Relaxed structures from a DFT study of a neutral Pb atom on Si's site in clean Si(001)-2×1, strained by −3.0% in its plane

They can include metastable forms and reference structures, such as a clean host or a free molecule. Learned potentials proposed many of the starting structures, and made any amorphous part.

A slab (H32PbSi223), relaxed in r2SCAN+rVV10 with the first 64 atoms held:
256
Lattice="14.9135 0 0 0 14.9135 0 0 0 32.5" pbc="T T F"
H 1.111 1.864 6
H 2.618 1.864 6
H 4.839 1.864 6
H 6.346 1.864 6
H 8.568 1.864 6
H 10.074 1.864 6
H 12.296 1.864 6
H 13.803 1.864 6
H 1.111 5.593 6
H 2.618 5.593 6
H 4.839 5.593 6
H 6.346 5.593 6
H 8.568 5.593 6
H 10.074 5.593 6
H 12.296 5.593 6
H 13.803 5.593 6
H 1.111 9.321 6
H 2.618 9.321 6
H 4.839 9.321 6
H 6.346 9.321 6
H 8.568 9.321 6
H 10.074 9.321 6
H 12.296 9.321 6
H 13.803 9.321 6
H 1.111 13.049 6
H 2.618 13.049 6
H 4.839 13.049 6
H 6.346 13.049 6
H 8.568 13.049 6
H 10.074 13.049 6
H 12.296 13.049 6
H 13.803 13.049 6
Si 0 1.864 6.993
Si 3.728 1.864 6.993
Si 7.457 1.864 6.993
Si 11.185 1.864 6.993
Si 0 5.593 6.993
Si 3.728 5.593 6.993
Si 7.457 5.593 6.993
Si 11.185 5.593 6.993
Si 0 9.321 6.993
Si 3.728 9.321 6.993
Si 7.457 9.321 6.993
Si 11.185 9.321 6.993
Si 0 13.049 6.993
Si 3.728 13.049 6.993
Si 7.457 13.049 6.993
Si 11.185 13.049 6.993
Si 0 0 8.38
Si 3.728 0 8.38
Si 7.457 0 8.38
Si 11.185 0 8.38
Si 0 3.728 8.38
Si 3.728 3.728 8.38
Si 7.457 3.728 8.38
Si 11.185 3.728 8.38
Si 0 7.457 8.38
Si 3.728 7.457 8.38
Si 7.457 7.457 8.38
Si 11.185 7.457 8.38
Si 0 11.185 8.38
Si 3.728 11.185 8.38
Si 7.457 11.185 8.38
Si 11.185 11.185 8.38
Si 1.864 -0.001 9.765
Si 5.592 0 9.771
Si 9.321 -0.001 9.765
Si 13.049 0.002 9.77
Si 1.864 3.729 9.765
Si 5.593 3.729 9.771
Si 9.321 3.729 9.765
Si 13.05 3.729 9.771
Si 1.864 7.456 9.765
Si 5.592 7.456 9.771
Si 9.321 7.456 9.765
Si 13.049 7.457 9.771
Si 1.864 11.186 9.765
Si 5.593 11.185 9.771
Si 9.321 11.186 9.765
Si 13.05 11.183 9.77
Si 1.864 1.864 11.149
Si 9.321 1.864 11.149
Si 1.864 9.321 11.149
Si 9.321 9.321 11.149
Si 5.593 1.865 11.162
Si 13.049 1.865 11.164
Si 1.864 5.593 11.152
Si 5.593 5.593 11.163
Si 9.321 5.593 11.152
Si 13.049 5.593 11.163
Si 5.593 9.32 11.162
Si 13.049 9.32 11.164
Si 1.864 13.049 11.152
Si 5.593 13.049 11.161
Si 9.321 13.049 11.152
Si 13.049 13.049 11.156
Si 0.008 1.865 12.546
Si 3.721 1.865 12.544
Si 7.464 1.864 12.544
Si 11.177 1.865 12.545
Si 0.007 5.593 12.547
Si 3.721 5.592 12.547
Si 7.464 5.593 12.547
Si 11.179 5.592 12.547
Si 0.008 9.32 12.545
Si 3.721 9.321 12.544
Si 7.464 9.32 12.544
Si 11.177 9.321 12.546
Si 0.002 13.05 12.543
Si 3.723 13.049 12.546
Si 7.462 13.05 12.546
Si 11.183 13.049 12.543
Si 0.013 -0.001 13.934
Si 3.722 0.002 13.933
Si 7.471 0.001 13.935
Si 11.181 -0.001 13.931
Si 0.009 3.728 13.936
Si 3.712 3.727 13.936
Si 7.465 3.727 13.935
Si 11.168 3.728 13.937
Si 0.017 7.457 13.937
Si 3.72 7.458 13.934
Si 7.474 7.458 13.936
Si 11.176 7.457 13.936
Si 0.004 11.186 13.931
Si 3.714 11.184 13.935
Si 7.463 11.184 13.933
Si 11.172 11.186 13.934
Si 5.596 0.004 15.303
Si 13.053 0.008 15.304
Si 5.588 3.725 15.3
Si 13.045 3.727 15.302
Si 5.597 7.46 15.3
Si 13.054 7.458 15.302
Si 1.856 11.191 15.341
Si 5.589 11.181 15.303
Si 9.317 11.189 15.342
Si 13.045 11.178 15.303
Si 1.868 14.91 15.342
Si 9.329 14.907 15.341
Si 1.86 3.729 15.35
Si 9.314 3.727 15.35
Si 1.871 7.458 15.35
Si 9.325 7.457 15.35
Si 1.857 1.857 16.74
Si 5.593 1.866 16.689
Si 9.33 1.854 16.739
Si 13.05 1.87 16.694
Si 5.593 5.593 16.674
Si 13.049 5.593 16.679
Si 1.855 9.331 16.739
Si 5.593 9.319 16.689
Si 9.328 9.328 16.74
Si 13.049 9.315 16.693
Si 5.593 13.049 16.679
Si 9.312 13.049 16.746
Si 13.049 13.049 16.671
Si 1.873 13.05 16.746
Si 1.868 5.593 16.75
Si 9.317 5.592 16.75
Si 7.439 1.846 18.095
Si 3.748 1.859 18.099
Si 11.215 1.872 18.114
Si 14.885 1.867 18.115
Si 3.77 5.593 18.104
Si 7.415 5.592 18.104
Si 11.218 5.591 18.1
Si 14.88 5.594 18.1
Si 3.746 9.339 18.095
Si 7.437 9.326 18.098
Si 11.213 9.318 18.114
Si 14.884 9.313 18.114
Si 3.771 13.049 18.11
Si 7.415 13.05 18.11
Si 11.216 13.045 18.088
Si 14.883 13.053 18.087
Si 3.771 0.001 19.499
Si 3.786 3.722 19.487
Si 7.448 3.712 19.472
Si 11.255 3.742 19.508
Si 14.893 3.74 19.5
Si 11.206 7.445 19.499
Si 14.843 7.443 19.508
Si 3.737 7.473 19.471
Si 7.399 7.463 19.487
Si 3.811 11.19 19.51
Si 7.414 11.184 19.499
Si 11.254 11.194 19.491
Si 14.882 11.195 19.478
Si 7.374 14.908 19.51
Si 11.216 14.903 19.478
Si 14.845 14.905 19.491
Si 1.85 -0.001 20.776
Si 9.339 3.745 20.802
Si 1.891 3.761 20.806
Si 1.846 7.44 20.802
Si 9.295 7.424 20.806
Si 1.881 11.201 20.772
Si 9.336 11.186 20.776
Si 9.304 14.897 20.773
Si 5.629 3.597 20.907
Si 5.556 7.589 20.907
Si 13.084 3.734 20.982
Si 13.015 7.451 20.982
Si 5.624 11.196 21.016
Si 13.08 11.202 20.964
Si 5.561 14.902 21.016
Si 13.019 14.896 20.964
Si 1.87 1.871 22.128
Si 9.335 1.855 22.121
Si 1.85 9.33 22.12
Si 9.316 9.314 22.127
Si 1.841 5.603 22.231
Si 9.345 5.582 22.23
Si 9.319 13.043 22.162
Si 1.867 13.055 22.162
Si 5.597 1.846 22.444
Si 13.056 1.847 22.37
Si 13.049 5.593 22.419
Si 5.589 9.339 22.444
Si 13.043 9.338 22.369
Si 5.593 13.049 22.439
Si 13.049 13.049 22.412
Pb 5.592 5.593 22.564
Si 0.088 1.77 23.655
Si 7.595 1.823 23.694
Si 11.116 1.931 23.664
Si 3.61 1.951 23.711
Si 7.575 9.234 23.711
Si 0.069 9.254 23.664
Si 3.59 9.363 23.694
Si 11.097 9.415 23.654
Si 3.64 12.883 23.734
Si 11.103 12.895 23.717
Si 0.082 13.203 23.717
Si 7.545 13.216 23.734
Si 11.147 5.431 23.753
Si 0.038 5.753 23.753
Si 3.442 5.397 23.979
Si 7.744 5.788 23.977
Si 0.984 11.219 24.446
Si 8.466 11.232 24.441
Si 2.719 14.866 24.442
Si 10.202 14.88 24.448
Si 0.912 3.748 24.496
Si 2.595 7.439 24.549
Si 10.272 7.437 24.495
Si 8.59 3.746 24.55
Si 0.522 0.047 25.23
Si 8.008 0.064 25.241
Si 3.178 11.121 25.241
Si 10.663 11.137 25.23
Si 10.801 3.641 25.262
Si 0.384 7.544 25.262
Si 3.059 3.573 25.385
Si 8.126 7.612 25.385

A slab (H32PbSi223), relaxed in r2SCAN+rVV10 with the first 64 atoms held:
256
Lattice="14.9135 0 0 0 14.9135 0 0 0 32.5" pbc="T T F"
H 1.111 1.864 6
H 2.618 1.864 6
H 4.839 1.864 6
H 6.346 1.864 6
H 8.568 1.864 6
H 10.074 1.864 6
H 12.296 1.864 6
H 13.803 1.864 6
H 1.111 5.593 6
H 2.618 5.593 6
H 4.839 5.593 6
H 6.346 5.593 6
H 8.568 5.593 6
H 10.074 5.593 6
H 12.296 5.593 6
H 13.803 5.593 6
H 1.111 9.321 6
H 2.618 9.321 6
H 4.839 9.321 6
H 6.346 9.321 6
H 8.568 9.321 6
H 10.074 9.321 6
H 12.296 9.321 6
H 13.803 9.321 6
H 1.111 13.049 6
H 2.618 13.049 6
H 4.839 13.049 6
H 6.346 13.049 6
H 8.568 13.049 6
H 10.074 13.049 6
H 12.296 13.049 6
H 13.803 13.049 6
Si 0 1.864 6.993
Si 3.728 1.864 6.993
Si 7.457 1.864 6.993
Si 11.185 1.864 6.993
Si 0 5.593 6.993
Si 3.728 5.593 6.993
Si 7.457 5.593 6.993
Si 11.185 5.593 6.993
Si 0 9.321 6.993
Si 3.728 9.321 6.993
Si 7.457 9.321 6.993
Si 11.185 9.321 6.993
Si 0 13.049 6.993
Si 3.728 13.049 6.993
Si 7.457 13.049 6.993
Si 11.185 13.049 6.993
Si 0 0 8.38
Si 3.728 0 8.38
Si 7.457 0 8.38
Si 11.185 0 8.38
Si 0 3.728 8.38
Si 3.728 3.728 8.38
Si 7.457 3.728 8.38
Si 11.185 3.728 8.38
Si 0 7.457 8.38
Si 3.728 7.457 8.38
Si 7.457 7.457 8.38
Si 11.185 7.457 8.38
Si 0 11.185 8.38
Si 3.728 11.185 8.38
Si 7.457 11.185 8.38
Si 11.185 11.185 8.38
Si 1.865 0.002 9.762
Si 5.593 -0.001 9.772
Si 9.321 0 9.764
Si 13.05 -0.001 9.772
Si 1.864 3.729 9.763
Si 5.592 3.729 9.772
Si 9.321 3.728 9.764
Si 13.049 3.729 9.772
Si 1.864 7.456 9.763
Si 5.593 7.456 9.772
Si 9.321 7.457 9.764
Si 13.05 7.456 9.772
Si 1.864 11.183 9.762
Si 5.592 11.186 9.772
Si 9.321 11.185 9.764
Si 13.049 11.186 9.772
Si 1.865 1.866 11.148
Si 9.321 1.865 11.15
Si 1.864 5.593 11.149
Si 9.321 5.593 11.15
Si 1.864 9.319 11.148
Si 9.321 9.321 11.15
Si 1.864 13.049 11.142
Si 9.321 13.049 11.148
Si 5.592 1.864 11.164
Si 13.05 1.864 11.164
Si 5.592 5.593 11.165
Si 13.05 5.593 11.165
Si 5.592 9.321 11.164
Si 13.05 9.321 11.164
Si 5.591 13.049 11.166
Si 13.05 13.049 11.166
Si 0.01 1.866 12.544
Si 3.719 1.865 12.546
Si 7.464 1.863 12.545
Si 11.177 1.865 12.546
Si 0.01 5.592 12.547
Si 3.718 5.593 12.547
Si 7.465 5.592 12.546
Si 11.177 5.594 12.546
Si 0.009 9.32 12.546
Si 3.719 9.319 12.544
Si 7.464 9.32 12.546
Si 11.178 9.322 12.545
Si 3.714 13.048 12.543
Si 7.466 13.048 12.545
Si 0.015 13.05 12.543
Si 11.176 13.051 12.545
Si 0.015 0.001 13.932
Si 3.7 -0.001 13.931
Si 7.466 -0.001 13.934
Si 11.166 0.001 13.936
Si 0.02 3.728 13.937
Si 3.716 3.729 13.936
Si 7.474 3.727 13.936
Si 11.176 3.729 13.935
Si 0.013 7.456 13.936
Si 3.708 7.457 13.937
Si 7.466 7.456 13.935
Si 11.168 7.458 13.936
Si 0.028 11.186 13.931
Si 3.713 11.184 13.932
Si 7.476 11.184 13.936
Si 11.176 11.186 13.934
Si 13.05 0.002 15.289
Si 5.595 3.726 15.297
Si 13.055 3.73 15.298
Si 5.587 7.455 15.298
Si 13.047 7.459 15.297
Si 5.592 11.183 15.289
Si 13.063 11.196 15.286
Si 5.579 14.903 15.286
Si 1.857 0.006 15.36
Si 9.314 0.002 15.353
Si 1.869 3.728 15.358
Si 9.326 3.726 15.351
Si 1.859 7.457 15.358
Si 9.316 7.459 15.351
Si 1.872 11.179 15.36
Si 9.328 11.183 15.353
Si 5.575 1.85 16.661
Si 13.051 1.862 16.671
Si 5.589 5.591 16.677
Si 9.321 5.593 16.747
Si 13.053 5.595 16.677
Si 5.591 9.324 16.672
Si 13.067 9.335 16.661
Si 5.585 13.043 16.671
Si 13.057 13.056 16.671
Si 1.859 1.87 16.768
Si 9.316 1.866 16.756
Si 1.864 5.593 16.758
Si 1.87 9.315 16.768
Si 9.325 9.32 16.756
Si 1.864 13.049 16.752
Si 9.321 13.049 16.75
Si 7.395 1.844 18.085
Si 3.768 1.857 18.114
Si 11.228 1.858 18.099
Si 14.863 1.88 18.117
Si 3.766 5.585 18.111
Si 7.419 5.589 18.098
Si 11.222 5.596 18.098
Si 14.875 5.6 18.111
Si 3.779 9.305 18.117
Si 7.414 9.327 18.1
Si 11.247 9.341 18.085
Si 14.874 9.328 18.114
Si 3.764 13.044 18.105
Si 7.411 13.037 18.093
Si 11.23 13.062 18.093
Si 14.878 13.055 18.105
Si 11.259 0 19.501
Si 14.872 0.008 19.493
Si 3.763 3.723 19.505
Si 7.32 3.711 19.465
Si 11.23 3.729 19.481
Si 14.81 3.748 19.514
Si 3.832 7.437 19.514
Si 7.412 7.456 19.482
Si 11.322 7.474 19.466
Si 14.879 7.462 19.506
Si 3.77 11.177 19.493
Si 7.383 11.185 19.501
Si 11.235 11.202 19.481
Si 14.836 11.196 19.503
Si 3.806 14.903 19.503
Si 7.407 14.896 19.481
Si 9.261 3.56 20.657
Si 9.38 7.624 20.658
Si 1.881 0.003 20.774
Si 1.831 3.721 20.771
Si 1.897 7.464 20.771
Si 1.848 11.182 20.774
Si 9.318 11.228 20.761
Si 9.324 14.871 20.762
Si 13.075 0.011 20.992
Si 5.556 3.722 21.022
Si 12.996 3.756 21.025
Si 5.646 7.429 21.026
Si 13.085 7.463 21.022
Si 5.567 11.174 20.993
Si 13.02 11.203 20.994
Si 5.622 14.896 20.995
Si 9.3 1.803 22.113
Si 1.864 5.593 22.121
Si 9.341 9.382 22.112
Si 1.864 13.05 22.137
Si 1.855 1.863 22.152
Pb 9.321 5.592 22.249
Si 1.873 9.322 22.152
Si 9.321 13.049 22.174
Si 5.59 1.843 22.422
Si 13.043 1.876 22.417
Si 5.599 9.309 22.417
Si 13.051 9.343 22.422
Si 5.599 13.032 22.426
Si 13.043 13.067 22.426
Si 5.597 5.572 22.486
Si 13.044 5.613 22.486
Si 11.054 1.838 23.644
Si 7.587 9.347 23.644
Si 3.632 1.738 23.712
Si 7.557 1.926 23.689
Si 0.081 1.991 23.715
Si 0.124 5.48 23.694
Si 3.604 5.705 23.694
Si 3.647 9.194 23.715
Si 11.084 9.261 23.689
Si 0.096 9.447 23.712
Si 0.096 12.939 23.699
Si 7.543 12.861 23.736
Si 3.632 13.16 23.699
Si 11.1 13.239 23.736
Si 7.329 5.407 24.087
Si 11.313 5.778 24.087
Si 10.187 11.248 24.44
Si 8.454 14.852 24.441
Si 0.991 0.008 24.451
Si 2.721 3.718 24.454
Si 10.238 3.825 24.531
Si 8.399 7.361 24.534
Si 1.006 7.466 24.453
Si 2.736 11.177 24.451
Si 10.646 0.1 25.228
Si 0.526 3.738 25.246
Si 3.202 7.447 25.246
Si 7.996 11.086 25.227
Si 0.537 11.195 25.242
Si 3.191 14.903 25.242
Si 8.023 3.563 25.361
Si 10.616 7.623 25.358

A slab (H32PbSi223), relaxed in r2SCAN+rVV10 with the first 64 atoms held:
256
Lattice="14.9135 0 0 0 14.9135 0 0 0 32.5" pbc="T T F"
H 1.111 1.864 6
H 2.618 1.864 6
H 4.839 1.864 6
H 6.346 1.864 6
H 8.568 1.864 6
H 10.074 1.864 6
H 12.296 1.864 6
H 13.803 1.864 6
H 1.111 5.593 6
H 2.618 5.593 6
H 4.839 5.593 6
H 6.346 5.593 6
H 8.568 5.593 6
H 10.074 5.593 6
H 12.296 5.593 6
H 13.803 5.593 6
H 1.111 9.321 6
H 2.618 9.321 6
H 4.839 9.321 6
H 6.346 9.321 6
H 8.568 9.321 6
H 10.074 9.321 6
H 12.296 9.321 6
H 13.803 9.321 6
H 1.111 13.049 6
H 2.618 13.049 6
H 4.839 13.049 6
H 6.346 13.049 6
H 8.568 13.049 6
H 10.074 13.049 6
H 12.296 13.049 6
H 13.803 13.049 6
Si 0 1.864 6.993
Si 3.728 1.864 6.993
Si 7.457 1.864 6.993
Si 11.185 1.864 6.993
Si 0 5.593 6.993
Si 3.728 5.593 6.993
Si 7.457 5.593 6.993
Si 11.185 5.593 6.993
Si 0 9.321 6.993
Si 3.728 9.321 6.993
Si 7.457 9.321 6.993
Si 11.185 9.321 6.993
Si 0 13.049 6.993
Si 3.728 13.049 6.993
Si 7.457 13.049 6.993
Si 11.185 13.049 6.993
Si 0 0 8.38
Si 3.728 0 8.38
Si 7.457 0 8.38
Si 11.185 0 8.38
Si 0 3.728 8.38
Si 3.728 3.728 8.38
Si 7.457 3.728 8.38
Si 11.185 3.728 8.38
Si 0 7.457 8.38
Si 3.728 7.457 8.38
Si 7.457 7.457 8.38
Si 11.185 7.457 8.38
Si 0 11.185 8.38
Si 3.728 11.185 8.38
Si 7.457 11.185 8.38
Si 11.185 11.185 8.38
Si 1.864 0.002 9.762
Si 5.592 0 9.772
Si 9.321 0 9.764
Si 13.049 0 9.772
Si 1.864 3.729 9.763
Si 5.593 3.729 9.772
Si 9.321 3.729 9.764
Si 13.05 3.729 9.772
Si 1.864 7.456 9.763
Si 5.592 7.457 9.772
Si 9.321 7.457 9.764
Si 13.049 7.457 9.772
Si 1.865 11.183 9.762
Si 5.593 11.185 9.772
Si 9.321 11.185 9.764
Si 13.05 11.185 9.772
Si 1.864 1.866 11.148
Si 9.321 1.865 11.15
Si 1.864 5.593 11.149
Si 9.321 5.593 11.15
Si 1.865 9.319 11.148
Si 9.321 9.321 11.15
Si 1.864 13.049 11.143
Si 9.321 13.049 11.148
Si 5.592 1.864 11.164
Si 13.05 1.864 11.164
Si 5.592 5.592 11.165
Si 13.05 5.593 11.165
Si 5.592 9.321 11.164
Si 13.05 9.321 11.164
Si 5.592 13.049 11.165
Si 13.05 13.049 11.165
Si 0.01 1.865 12.546
Si 3.718 1.866 12.544
Si 7.465 1.864 12.546
Si 11.177 1.864 12.545
Si 0.01 5.593 12.547
Si 3.719 5.593 12.547
Si 7.465 5.593 12.546
Si 11.177 5.592 12.546
Si 0.01 9.319 12.545
Si 3.719 9.32 12.546
Si 7.464 9.321 12.545
Si 11.177 9.321 12.546
Si 0.014 13.048 12.543
Si 7.466 13.05 12.545
Si 11.176 13.049 12.545
Si 3.714 13.051 12.543
Si 3.714 0.002 13.932
Si 7.476 0 13.936
Si 11.176 0 13.934
Si 0.012 3.729 13.936
Si 3.708 3.729 13.937
Si 7.466 3.728 13.936
Si 11.168 3.728 13.936
Si 0.02 7.456 13.937
Si 3.716 7.457 13.936
Si 7.474 7.457 13.936
Si 11.176 7.457 13.936
Si 0.015 11.183 13.932
Si 3.701 11.187 13.931
Si 7.466 11.185 13.934
Si 11.166 11.185 13.936
Si 0.028 14.911 13.931
Si 5.592 0.002 15.289
Si 5.587 3.73 15.298
Si 13.047 3.726 15.297
Si 5.595 7.459 15.297
Si 13.055 7.455 15.298
Si 5.579 11.196 15.286
Si 13.05 11.184 15.29
Si 13.063 14.903 15.286
Si 1.872 0.005 15.36
Si 9.328 0.002 15.353
Si 1.859 3.728 15.358
Si 9.316 3.726 15.351
Si 1.869 7.457 15.358
Si 9.326 7.459 15.351
Si 1.856 11.18 15.36
Si 9.314 11.184 15.353
Si 5.591 1.862 16.671
Si 13.067 1.851 16.661
Si 5.589 5.594 16.678
Si 9.321 5.593 16.748
Si 13.053 5.591 16.678
Si 5.575 9.335 16.661
Si 13.051 9.324 16.671
Si 13.057 13.043 16.671
Si 5.585 13.056 16.671
Si 1.87 1.87 16.767
Si 9.326 1.865 16.756
Si 1.864 5.593 16.758
Si 1.859 9.315 16.767
Si 9.316 9.319 16.756
Si 1.864 13.049 16.752
Si 9.321 13.049 16.751
Si 11.247 1.844 18.085
Si 3.778 1.879 18.117
Si 7.414 1.859 18.099
Si 14.875 1.858 18.114
Si 3.766 5.599 18.112
Si 7.419 5.597 18.099
Si 11.222 5.588 18.099
Si 14.875 5.586 18.111
Si 3.767 9.327 18.114
Si 7.395 9.341 18.085
Si 11.228 9.326 18.099
Si 14.863 9.306 18.117
Si 11.23 13.036 18.094
Si 14.878 13.044 18.106
Si 3.764 13.054 18.106
Si 7.412 13.063 18.093
Si 3.77 0.007 19.493
Si 7.383 0.001 19.502
Si 3.832 3.747 19.515
Si 7.413 3.729 19.483
Si 11.322 3.71 19.466
Si 14.879 3.724 19.505
Si 14.81 7.438 19.514
Si 3.763 7.461 19.505
Si 7.32 7.475 19.466
Si 11.229 7.456 19.483
Si 3.805 11.195 19.503
Si 7.406 11.203 19.481
Si 11.259 11.184 19.501
Si 14.872 11.178 19.493
Si 11.236 14.896 19.481
Si 14.837 14.904 19.503
Si 9.381 3.559 20.659
Si 9.261 7.626 20.659
Si 1.848 0.003 20.775
Si 1.897 3.721 20.77
Si 1.832 7.464 20.77
Si 1.88 11.183 20.774
Si 9.323 11.227 20.76
Si 9.319 14.872 20.761
Si 5.567 0.011 20.992
Si 13.086 3.722 21.022
Si 5.646 3.756 21.026
Si 12.996 7.429 21.026
Si 5.556 7.462 21.022
Si 5.622 11.203 20.994
Si 13.075 11.174 20.992
Si 13.02 14.896 20.994
Si 9.342 1.802 22.115
Si 1.864 5.593 22.121
Si 9.3 9.384 22.114
Si 1.864 13.05 22.138
Si 1.873 1.864 22.152
Pb 9.321 5.592 22.248
Si 1.855 9.322 22.152
Si 9.321 13.049 22.17
Si 13.053 1.843 22.423
Si 5.599 1.876 22.418
Si 5.589 9.342 22.423
Si 13.043 9.309 22.418
Si 13.044 13.032 22.425
Si 5.599 13.066 22.425
Si 5.597 5.613 22.486
Si 13.044 5.572 22.486
Si 7.587 1.834 23.646
Si 11.055 9.351 23.645
Si 0.098 1.736 23.712
Si 11.086 1.929 23.691
Si 3.647 1.992 23.715
Si 3.604 5.48 23.694
Si 0.124 5.704 23.694
Si 0.081 9.192 23.715
Si 7.556 9.256 23.691
Si 3.631 9.448 23.712
Si 3.633 12.94 23.699
Si 11.099 12.864 23.733
Si 0.096 13.158 23.699
Si 7.544 13.235 23.733
Si 11.313 5.41 24.087
Si 7.329 5.774 24.087
Si 8.455 11.243 24.438
Si 10.19 14.856 24.443
Si 2.738 0.009 24.452
Si 1.008 3.717 24.454
Si 8.403 3.821 24.531
Si 10.241 7.364 24.532
Si 2.72 7.467 24.452
Si 0.992 11.175 24.451
Si 7.997 0.095 25.227
Si 3.203 3.739 25.246
Si 0.525 7.445 25.246
Si 10.646 11.09 25.226
Si 3.19 11.196 25.242
Si 0.539 14.902 25.242
Si 10.618 3.566 25.361
Si 8.024 7.62 25.36
